## Au8Cu (space group I4/mmm), neutral Cu-on-Au antisite defect (next to 10 Au and 2 Cu), 27-atom supercell
PBEsol results
density of states within about 0.4 eV of the Fermi level: 0.277 states/eV per atom

## Nb3CrAl2C2 (space group P3m1)
HSE06 results
density of states within about 0.4 eV of the Fermi level: 0.296 states/eV per atom

## La2Pt4Ga3Al (space group P-4m2), neutral Pt vacancy (site 2 of 3), 30-atom cell
WC results
density of states within about 0.4 eV of the Fermi level: 0.641 states/eV per atom

## Pd6CuZn2 (space group Fmmm), neutral Zn vacancy, 27-atom cell
HSE06 results
density of states within about 0.4 eV of the Fermi level: 0.412 states/eV per atom

## AlB2-type MgB2 (space group P6/mmm)
PBEsol+SOC results
density of states within about 0.4 eV of the Fermi level: 0.228 states/eV per atom

## Zr2MoGe2 (space group P4/mbm), Zr-site Hf, 1/12 substitution
HSE06 results
density of states within about 0.4 eV of the Fermi level: 0.265 states/eV per atom

## HfTa4VC4 (space group P2/m), neutral C self-interstitial, 30-atom supercell
r2SCAN+SOC results
density of states within about 0.4 eV of the Fermi level: 0.371 states/eV per atom

## PtZn7 (space group Fm-3m)
PBEsol results
density of states within about 0.4 eV of the Fermi level: 0.243 states/eV per atom

## Zr3Pd4Sb4 (space group P1), neutral vacant Sb site (site 3 of 4), 33-atom supercell
MS1 results
density of states within about 0.4 eV of the Fermi level: 0.397 states/eV per atom

## YMo6Se8 (space group R-3), neutral Y interstitial, 30-atom cell
r2SCAN results
density of states within about 0.4 eV of the Fermi level: 0.211 states/eV per atom

## ordered CaCu2Si0.5Ge0.5 (space group P-3m1), Cu-site Pd (next to 3 Cu and 3 Si), 1/16 substitution
r2SCAN results
density of states within about 0.4 eV of the Fermi level: 0.352 states/eV per atom

## ZrTaO4 (space group P-1), Zr-site vanadium, 1/6 substitution
HSE06 results
density of states within about 0.4 eV of the Fermi level: 0.174 states/eV per atom
largest spin moment on one atom: 2.329 μB

## sudovikovite (PtSe2), Pt-site Na, 1/18 substitution
r2SCAN+rVV10 results
density of states within about 0.4 eV of the Fermi level: 0.220 states/eV per atom

## Sn6Te4S5 (space group P1)
rev-vdW-DF2 results
density of states within about 0.4 eV of the Fermi level: 0.435 states/eV per atom
energy of mixing from Sn2Te3 and Sn2S3 in the R-3m structure: 25.76 meV/atom

## Sr4Cu3Ga (space group Pmm2)
HSE06 results
density of states within about 0.4 eV of the Fermi level: 0.567 states/eV per atom

## La2Pt4Ga3Si (space group C222), neutral vacant Ga site (5-fold site), 30-atom supercell
r2SCAN results
density of states within about 0.4 eV of the Fermi level: 0.483 states/eV per atom

## Ti2C (space group Fd-3m), As substituting for Ti, 1 in 32
PBEsol results
density of states within about 0.4 eV of the Fermi level: 0.583 states/eV per atom

## Ba3SbO6 (space group R-3), Sb-site Sn, 1/4 substitution
r2SCAN-L results
density of states within about 0.4 eV of the Fermi level: 0.928 states/eV per atom

## Ta6V7 (space group R-3m)
PBEsol results
density of states within about 0.4 eV of the Fermi level: 1.004 states/eV per atom
shear modulus (Hill average): 57.26 GPa
Young's modulus (Hill average): 157.5 GPa
elastic constant C11: 283.3 GPa
elastic constant C12: 173.8 GPa
elastic constant C13: 170.3 GPa

## Ni5InP (space group P4/mmm), Sb substituting for P, 1 in 4
PBEsol results
remark: doubtful: the average over energy may be far from the value at the Fermi level itself, and can even change the other way
density of states within about 0.4 eV of the Fermi level: 0.458 states/eV per atom

## ZrPdIn5 (space group P4/mmm), neutral In interstitial, 28-atom cell
PBEsol results
density of states within about 0.4 eV of the Fermi level: 0.497 states/eV per atom

## Hf3Zr2Nb2N7 (space group R3m)
r2SCAN results
density of states within about 0.4 eV of the Fermi level: 0.335 states/eV per atom
shear modulus (Hill average): 164.6 GPa
Young's modulus (Hill average): 413.1 GPa
elastic constant C11: 491.9 GPa
elastic constant C12: 155.0 GPa
elastic constant C13: 199.6 GPa

## Cu3SbSe4 (space group P-43m)
HSEsol results
density of states within about 0.4 eV of the Fermi level: 0.194 states/eV per atom

## Hf3MnPd2 (space group P4mm)
SOGGA results
density of states within about 0.4 eV of the Fermi level: 0.692 states/eV per atom
spin polarisation near the Fermi level: -5.44 %
largest spin moment on one atom: 3.328 μB

## TiMoAuAl (space group Pmmm)
HSE06 results
density of states within about 0.4 eV of the Fermi level: 0.431 states/eV per atom

## K2ZrTaO6 (space group Fm-3m), Zr-site Hf, 1/4 substitution
OFR2 results
density of states within about 0.4 eV of the Fermi level: 0.484 states/eV per atom

## Mo3NiB3 (space group Cmcm), Mo-site Nb (15-fold site), 1/18 substitution
PBEsol results
density of states within about 0.4 eV of the Fermi level: 0.377 states/eV per atom

## W2MoVS8 (space group Imm2), neutral vacant S site (site 2 of 4), 24-atom supercell
rVV10 results
density of states within about 0.4 eV of the Fermi level: 0.251 states/eV per atom

## 4Hb-TaSe2, Ta-site Au (site 2 of 2), 1/12 substitution
HSE06+D3(BJ) results
density of states within about 0.4 eV of the Fermi level: 0.429 states/eV per atom

## Ta2Si (space group I4/mcm), Si-site Mo, 1/8 substitution
HSE12 results
density of states within about 0.4 eV of the Fermi level: 0.442 states/eV per atom

## Ca3Mg7Ag4 (space group C2/m), neutral Mg vacancy (site 3 of 4), 42-atom cell
PBEsol results
density of states within about 0.4 eV of the Fermi level: 0.525 states/eV per atom

## Y6RuIn2 (space group P31m)
r2SCAN+SOC results
density of states within about 0.4 eV of the Fermi level: 1.119 states/eV per atom